Crystal  Space group  System  Functional  Result
(010) CuV₃ surface  Cmmm  film thickness 7.8 Å  HSE  calculated band-gap energy 0.00 eV
potassium lanthanum sulfide  R-3m  Ti_{La} center, substitution level 1/7  HSE  substitution energy E_sub 2.85 eV